Simulation summary

We ran r²SCANh on LiLa₃Ti₂O₉ in P2₁/c and found that its formation energy is -3.56 eV/atom.
We ran r²SCAN+U on DyCrTeO₆ in P-31c and found that its density is 6.60 g/cm³ and its energy above competing phases is -11 meV/atom.
When K₆ZnBi₅ in Pmmn is calculated with r²SCAN+rVV10, the bulk modulus is 16 GPa.
When Sr3CaSn4O12 in Pm is calculated with HSE06, the calculated least direct gap is 3.81 eV, the density is 6.20 g/cm³ and the energy above competing phases is 8 meV/atom.
When Bi₃SbO₇ in P-1 (gap: G0W0) is calculated with MPB, on r²SCAN with the gap of G₀W₀@r²SCAN, the shortest wavelength at which a waveguide's dispersion is anomalous is 621 nm.
We ran HSE06 on Sr₂CaLa₂Zr₃O₁₂ in P1 and found that its calculated least direct gap is 5.10 eV.
When PrNi₂Sn₂ (103) in I4/mmm (spin-paired calculation) is calculated with r2SCAN, the surface energy is 0.81 J/m2.
When spinel sodium tungstate is calculated with r2SCAN, the net magnetic moment is 0.00 μB/atom.
When CuCrTiS₄ in Imma is calculated with Meep, on r²SCAN, the wire-grid extinction ratio at 365 nm is 21.8 dB and the wire-grid transmittance at 365 nm is 68 %.
We ran r2SCAN on the (130) surface of TiSnO4 in Cmmm and found that its surface energy is 1.31 J/m2.
We ran r2SCAN on a (10-1) slab of yttrium oxyorthogermanate (Y₂GeO₅) in C2/c and found that its surface energy is 1.01 J/m2.
When ZnCr₃(SO₄)₆ in R3 is calculated with HSE06, the calculated least direct gap is 1.55 eV, the density is 3.10 g/cm³ and the energy above competing phases is 38 meV/atom.
We ran r2SCAN on Ni₄Sn in Imma and found that its volume is 12.3 Å³/atom.
When Zn₂TeSe in I-42d is calculated with a thermal average over PBEsol's bands (fitted to HSE06's), the electrons' conductivity mass on HSE06's bands is 0.131 mₑ.
We ran HSE06 on CsMoO₂F₃ in Imma and found that its calculated least direct gap is 5.30 eV, its calculated band gap with spin-orbit coupling is 5.27 eV, its density is 3.93 g/cm³ and its energy above competing phases is -51 meV/atom. When CsMoO2F3 (phase not stated) is measured, the density is 4.21 g/cm³ (X-ray density, powder X-ray diffraction).
We ran r2SCAN on NdCuAl₃ in I4mm and found that its ratio of the second-greatest to the greatest of the three principal plasma energies is 1, its share of sunlight that a flat surface absorbs is 40 %, its transmittance of daylight through a film 10 nm thick is 17.5 %, its plasmonic quality −ε1/ε2 at 555 nm is 0.06, its reflectance at 555 nm is 58 % and its contrast of the reflectance between polarisations at 555 nm is 6 points.